Cu3Au-type Ni3Pt (applied [110]–[001] shear of +3.6%) was studied in WC, where its electronic density of states near the Fermi level (within about 0.2 eV) equals 1.660 states/eV per atom, its average vF equals 2.465 10⁵ m/s, its degree of spin polarisation around EF equals -59.29 %, its maximum site-projected spin moment equals 0.666 μ_B, its total energy per atom referenced to zero strain equals 6.702 meV/atom and its shear stress component equals 5.020 GPa.
Within LDA (VWN), Al5Cu2Ta [#139] is found to have an electronic density of states near the Fermi level (within about 0.2 eV) of 0.389 states/eV per atom.
Pd6SbSc [#123] was studied in v2-sregTM, where its electronic density of states near the Fermi level (within about 0.2 eV) equals 0.346 states/eV per atom.
α-OSn [#129] (under uniaxial strain of -1.2% in the [110] direction) was studied in rSCAN, where its electronic density of states near the Fermi level (within about 0.2 eV) equals 0.034 states/eV per atom.
CuAg2N [C2/m] (on the lattice of CuAg2O) was studied in HSE06 hybrid DFT, where its electronic density of states near the Fermi level (within about 0.2 eV) equals 0.103 states/eV per atom.
Within r2SCAN meta-GGA, FeRu6Sb [P4/mmm] is found to have an electronic density of states near the Fermi level (within about 0.2 eV) of 1.035 states/eV per atom.
Al5CuMn4 [#123] was studied in r2SCAN meta-GGA, where its electronic density of states near the Fermi level (within about 0.2 eV) equals 0.450 states/eV per atom, its degree of spin polarisation around EF equals -28.90 % and its maximum site-projected spin moment equals 2.908 μ_B.
Within r2SCAN+rVV10, NbSeSi [#129] is found to have an electronic density of states near the Fermi level (within about 0.2 eV) of 0.393 states/eV per atom.
Co5Pd3 [R3m] (no spin) was studied in optPBE-vdW, where its electronic density of states near the Fermi level (within about 0.2 eV) equals 2.566 states/eV per atom.
Bi2Ir [#12] was studied in TM, where its electronic density of states near the Fermi level (within about 0.2 eV) equals 0.508 states/eV per atom.
Within DFT (PBEsol), SrCu4P3 [P4/mmm] is found to have an electronic density of states near the Fermi level (within about 0.2 eV) of 0.282 states/eV per atom.
Within HSE06 hybrid DFT, Hf2Se5TeZr [#156] is found to have an electronic density of states near the Fermi level (within about 0.2 eV) of 0.056 states/eV per atom.
A freestanding sheet of MoS2Se2Ta (uniaxial strain εxx = +1%, x ∥ shortest lattice vector) was studied in r2SCAN+rVV10, where its electronic density of states near the Fermi level (within about 0.2 eV) equals 0.437 states/eV per atom.
Within PBEsol+SOC, FeIr3 [#194] (remark: not the ground state) is found to have an electronic density of states near the Fermi level (within about 0.2 eV) of 1.244 states/eV per atom, a maximum site-projected spin moment of 2.272 μ_B and a largest orbital moment magnitude on any atom of 0.128 μ_B.
Within MS2, AuGeSb [#216] (uniaxial ε_[110] = +3%, ε⊥ = 0) is found to have an electronic density of states near the Fermi level (within about 0.2 eV) of 0.268 states/eV per atom, an average vF of 7.570 10⁵ m/s, a total energy per atom referenced to zero strain of 6.613 meV/atom and a stress along the uniaxial loading direction (positive for tension) of 3.219 GPa.
GeNiTi [#189] was studied in r2SCAN meta-GGA, where its electronic density of states near the Fermi level (within about 0.2 eV) equals 0.602 states/eV per atom.
Within mBEEF, AgAlCu3Ni3 [#160] is found to have an electronic density of states near the Fermi level (within about 0.2 eV) of 0.527 states/eV per atom.
CeIn3Lu2 [#123] was studied in PBEsol+U, where its electronic density of states near the Fermi level (within about 0.2 eV) equals 1.508 states/eV per atom, its degree of spin polarisation around EF equals 46.63 % and its maximum site-projected spin moment equals 0.675 μ_B.
Dy3GeLi3Si2 [#189] (cell parameters taken from Dy3Ag3Si2Ge) was studied in HSE06 hybrid DFT, where its electronic density of states near the Fermi level (within about 0.2 eV) equals 0.062 states/eV per atom, its degree of spin polarisation around EF equals 19.64 % and its maximum site-projected spin moment equals 5.043 μ_B.
Within AM05, La4AsP2Se [P2/m] is found to have an electronic density of states near the Fermi level (within about 0.2 eV) of 0.290 states/eV per atom.
Within HSEsol, Au3BiIn [#156] ((0001) in-plane biaxial strain of +3%) is found to have an electronic density of states near the Fermi level (within about 0.2 eV) of 0.265 states/eV per atom.
O6Pb2ReZn [#87] was studied in DFT-LDA, where its electronic density of states near the Fermi level (within about 0.2 eV) equals 0.452 states/eV per atom and its maximum site-projected spin moment equals 0.000 μ_B.
Within optB88-vdW, L10 MnRh [P4/mmm] (on the lattice of VRh) is found to have an electronic density of states near the Fermi level (within about 0.2 eV) of 1.462 states/eV per atom, an average vF of 3.489 10⁵ m/s, a degree of spin polarisation around EF of 12.78 % and a maximum site-projected spin moment of 2.861 μ_B. Experimentally, unstrained MnRh (tetragonal CuAu (L1_0) type, P4/mmm) has an ordered moment of 2.3 μB (for Mn, 77 K, neutron diffraction).
NiSi [#59] was studied in HSE06 hybrid DFT, where its electronic density of states near the Fermi level (within about 0.2 eV) equals 0.186 states/eV per atom and its average vF equals 8.412 10⁵ m/s.